ordered Cd0.6Zn0.4Te (Cm); PET-OMAD-S (machine-learned potential) (remark: without LO-TO splitting); highest zone-center phonon 181 cm⁻¹
SrAg2GeS4 (Pmn21); GGA-PBEsol (remark: without LO-TO splitting); highest zone-center phonon 401 cm⁻¹
intermetallic TiIrZn2 (P21/m); PET-MAD-S 1.6 (machine-learned potential) (remark: without LO-TO splitting); highest zone-center phonon 287 cm⁻¹
Sb6SeTe8 (C2/m); PET-OMat-S+D3(BJ) (machine-learned potential) (remark: without LO-TO splitting); highest zone-center phonon 168 cm⁻¹
Al2Si2O7 (P21/c); SevenNet-l3i5 (machine-learned potential) (remark: without LO-TO splitting); highest zone-center phonon 1173 cm⁻¹
SrZn2F6 (C2/m); LDA (remark: without LO-TO splitting); highest zone-center phonon 496 cm⁻¹
intermetallic Mg6AuBi2 (P-62m); PET-OMat-S (machine-learned potential) (remark: without LO-TO splitting); highest zone-center phonon 264 cm⁻¹
intermetallic MoNi2 (P6/mmm); PET-OMat-S (machine-learned potential) (remark: without LO-TO splitting); highest zone-center phonon 305 cm⁻¹